DFT results

the aqueous cleavage of the Si-Si bond of SiH2-SiH2 in the ring SiH2(SiH2)5 (a cluster model of amorphous silicon) by water (model with 3 extra explicit waters, reacting associatively in pure water) was studied in ωB97M-V/C-PCM//B3LYP-D4 (remark: this method missed its lab check), where its Gibbs free energy of the reactant complex relative to the separated reactants at 25 °C equals 28.7 kJ/mol, its Gibbs free energy of the first intermediate (adduct) relative to the separated reactants at 25 °C equals 126.6 kJ/mol, its Gibbs free energy of TS2 (Si–Si bond cleavage) relative to the separated reactants at 25 °C equals 144.6 kJ/mol, its relative Gibbs energy ΔG of INT2 (bond cleaved, incoming group bound to the central atom, 25 °C, separated reactants as zero) equals 123.4 kJ/mol and its product-complex free energy at 25 °C, referenced to the free reactants equals -36.0 kJ/mol.
Within PBEsol (partly with r2SCAN force constants) + T-matrix and Boltzmann transport, a substitutional Ge impurity at the Mg site (Ge_Mg) in MgO (magnesium monoxide) (defects of charge +2 at 1 × 10²⁰ cm⁻³, no scattering by free electrons or holes) (remark: the same calculation in r2SCAN missed its lab check on dopants that give free carriers; the defect's scattering is probably a little low) is found to have a mean defect scattering rate of 2 THz phonons of 0.58 ns⁻¹, a mean defect scattering rate of 3 THz phonons of 3.6 ns⁻¹, a mean defect scattering rate of 4 THz phonons of 19 ns⁻¹, a mean defect scattering rate of 6 THz phonons of 160 ns⁻¹, a mean defect scattering rate of 8 THz phonons of 100 ns⁻¹ and a mean defect scattering rate of 12 THz phonons of 140 ns⁻¹.
Within HSE06 on r2SCAN geometries, an O atom (of a hydroxyl; neighbours Zn at 1.94 Å (which has 4 O), In at 2.13 Å (4 O); H at 1.023 Å; 1.02 Å from the defect) at interstitial H (charge -1; as a hydroxyl; nearest metals Zn at 2.5 Å, Ga at 2.6 Å, Zn at 2.6 Å, Zn at 2.6 Å and In at 2.7 Å) in In-Ga-Zn oxide (amorphous, 3:1:2 metal atomic ratio) (remark: such values missed their lab check; a learned potential made the glass; it may ionize in a larger cell; metals trap two of the electrons, and in HSE06 such forms are almost never as stable as charge +1; includes a lasting rearrangement of the glass) is found to have a NQCC C_Q for ¹⁷O of 5.59 MHz and an asymmetry parameter η of the electric field gradient tensor of 0.22.
antipolar orthorhombic (Pbca) HfO2 with Sn on 6.25% of cation sites and uncompensated O vacancies on 1.56% of O sites (fully relaxed, single Hf30Sn2O63 SQS) was studied in r2SCAN+rVV10, where its ECN(Sn) equals 6.2, its average bond length of Sn equals 2.215 Å, its ECN(Hf) equals 6.8, its average bond length of Hf equals 2.131 Å, its ECN(O) equals 3.4 and its average bond length of O equals 2.132 Å.
Within PBEsol, the (32-51) twin interface in MoP (WC type) (remark: not checked against measurements) is found to have a work of separation (W_sep) of 3.57 J/m^2.
A surface O atom (bonded to H and Si, and to Hf of the adsorbate; level with the adsorbate-free surface's top heavy atom) beside the adsorbed product of the step Hf-O-H* + LaCp3 → Hf-O-La(C5H5)2* + CpH (earlier: HfCl4 binds at O-H and loses Cl as HCl, then H2O replaces the grafted group's Cl with OH, releasing HCl (three times)) on (101) face of alpha-cristobalite SiO2 carrying 4.9 hydroxyls per square nanometre as single silanols (adsorbate coverage of 0.61 per nm²) was studied in HSE06 ΔSCF on r2SCAN+rVV10 geometries (remark: its lab check passed, but had no case like this; the product may have lower forms), where its O 1s BE (vs. E_vac of the adsorbate-free surface, one-point calibration to experiment) equals 539.67 eV and its O 1s relative binding energy (substrate line set to zero) equals 1.72 eV.
CpH adsorbed on Ru(0001), with a quarter layer of O in hcp hollows (2×2) (coverage 0.99 × 10¹⁴ cm⁻², molecular state) was studied in rev-vdW-DF2 (remark: a bond of the surface opens), where its shortest C-Ru bond length between adsorbate and surface equals 2.18 Å.
Within r2SCAN ΔSCF, an O atom (neighbours Ga at 1.86 Å (which has 4 O), In at 2.12 Å (5 O), In at 2.24 Å (6 O), In at 2.59 Å (6 O)) in In-Ga-O in the amorphous phase (In:Ga at. ratio 1:1) (no defects, quench #2) (remark: not checked against measurements; a learned potential made the glass) is found to have an E_B(O 1s) − ⟨E_B(O 1s, defect-free film)⟩ of 0.13 eV.